According to r2SCAN with HSE06 band edges, a Li-on-Mg substitution in Mg1 O5 Te2 in Pbcn, orthorhombic has a (0/1-) charge transition level above the VBM of 0.05 eV and a (0/1-) charge transition level below the CBM of 3.32 eV.

At the PBE0 level, a defect pair of an Y-on-Hf substitution and an Y-on-Zr substitution in hafnium zirconium oxide HfZrO$_4$ in Pc, monoclinic (chemically ordered alloy) (remark: the host may rearrange around Y_Hf–Y_Zr(+1)) shows a (1+/0) charge transition level above the VBM of 0.93 eV.

At the DD-RSH-CAM level, a Mg-on-In substitution in As1 In1 Se3 in C2/m, monoclinic (remark: further charges may be stable) shows a (0/1-) charge transition level above the VBM of 0.38 eV and a (0/1-) charge transition level below the CBM of 0.83 eV.

According to hybrid DFT (HSE06), an O vacancy in gallium aluminum oxide GaAl$_7$O$_{12}$ in R$\bar{3}$, rhombohedral (18f (0.0, 0.16, 0.25)) (remark: further charges may be stable) has a (2+/1+) charge transition level above the VBM of 3.45 eV, a (2+/1+) charge transition level below the CBM of 4.01 eV, a (1+/0) charge transition level above the VBM of 3.92 eV, a (1+/0) charge transition level below the CBM of 3.53 eV, a (0/2-) charge transition level above the VBM of 7.16 eV and a (0/2-) charge transition level below the CBM of 0.29 eV.

According to hybrid DFT (HSE06), a defect pair of a B-on-Si substitution and an O vacancy in zircon-type HfSiO$_4$ has a (2+/1+) charge transition level above the VBM of 0.14 eV, a (2+/1+) charge transition level below the CBM of 7.10 eV, a (1+/0) charge transition level above the VBM of 4.88 eV, a (1+/0) charge transition level below the CBM of 2.36 eV, a (0/1-) charge transition level above the VBM of 5.61 eV and a (0/1-) charge transition level below the CBM of 1.63 eV.

According to hybrid DFT (HSE06), a Ge-on-P substitution in mercury lead phosphide HgPbP$_{14}$ in Pnma, orthorhombic (Wyckoff position 4c at (0.09, 0.25, 0.39)) has a (1+/0) charge transition level above the VBM of 0.43 eV, a (1+/0) charge transition level below the CBM of 1.61 eV, a (0/1-) charge transition level above the VBM of 0.68 eV and a (0/1-) charge transition level below the CBM of 1.36 eV.

At the hybrid DFT (HSE06) level, a Br-on-S substitution in Ag1 P2 S6 Sc1 in P$\bar{3}$1c, trigonal (remark: further charges may be stable) shows a (1+/1-) charge transition level above the VBM of 1.63 eV and a (1+/1-) charge transition level below the CBM of 1.33 eV.

At the hybrid DFT (HSE06) level, a Co-on-Nd substitution in potassium neodymium sulfide KNdS$_2$ in R$\bar{3}$m, rhombohedral (remark: 4f levels left out) shows a (1-/2-) charge transition level above the VBM of 2.75 eV and a (1-/2-) charge transition level below the CBM of 0.38 eV.

According to DD-RSH-CAM, a Li-on-Ca substitution in Ca1 Ge1 O5 Zr1 in P$\bar{1}$, triclinic has a (0/1-) charge transition level above the VBM of 2.69 eV and a (0/1-) charge transition level below the CBM of 4.63 eV.

According to hybrid DFT (HSE06), a Ge-on-As substitution in potassium aluminum arsenide K$_3$AlAs$_2$ in P$\bar{1}$, triclinic (atomic position 2i: 0.3, 0.66, 0.81) (remark: further charges may be stable) has a (0/1-) charge transition level above the VBM of 0.72 eV and a (0/1-) charge transition level below the CBM of 0.44 eV.

According to r2SCAN with HSE06 band edges, Cr on Zn's site in Zn3Se2S in Cc (site 4a at 0.02 0.42 0.01) has a (2+/1+) charge transition level above the VBM of 0.05 eV, a (2+/1+) charge transition level below the CBM of 2.62 eV, a (1+/0) charge transition level above the VBM of 0.91 eV, a (1+/0) charge transition level below the CBM of 1.76 eV, a (0/1-) charge transition level above the VBM of 2.18 eV and a (0/1-) charge transition level below the CBM of 0.49 eV.

According to DD-RSH-CAM, a Ge-on-As substitution in orthorhombic SiAs$_2$ in Pbam, orthorhombic (Wyckoff site 4h, x = 0.1, y = 0.61, z = 0.5) (remark: further charges may be stable) has a (0/1-) charge transition level above the VBM of 0.61 eV and a (0/1-) charge transition level below the CBM of 0.92 eV.

At the r2SCAN+rVV10 with HSE06 band edges level, Zn vacancy in CsErZnSe3 in Cmcm (remark: 4f levels left out) shows a (2+/0) charge transition level above the VBM of 0.20 eV, a (2+/0) charge transition level below the CBM of 2.85 eV, a (1-/2-) charge transition level above the VBM of 1.07 eV and a (1-/2-) charge transition level below the CBM of 1.98 eV.

According to hybrid DFT (HSE06), a F-on-O substitution in β-Sr$_2$SiO$_4$ in P2$_1$/c, monoclinic (4e (0.29, 0.0, 0.57)) has a (1+/1-) charge transition level above the VBM of 5.19 eV and a (1+/1-) charge transition level below the CBM of 1.14 eV.

At the DFT (r2SCAN) level, a defect pair of a Sn-on-In substitution and a Ga vacancy in indium gallium zinc oxide InGaZnO$_4$ in P2/m, monoclinic (chemically ordered alloy) (remark: Sn_In–v_Ga(+2) can rearrange into a lower defect; the host may rearrange around Sn_In–v_Ga(+2); the host may rearrange around Sn_In–v_Ga(+1)) shows a (2+/1+) charge transition level above the VBM of -0.33 eV.

At the hybrid DFT (HSE06) level, a N-on-O substitution in beta-MgMoO$_4$ in C2/m, monoclinic (atomic position 4i: 0.14, 0, 0.04) shows a (1+/0) charge transition level above the VBM of 0.85 eV, a (1+/0) charge transition level below the CBM of 4.34 eV, a (0/1-) charge transition level above the VBM of 1.93 eV and a (0/1-) charge transition level below the CBM of 3.27 eV.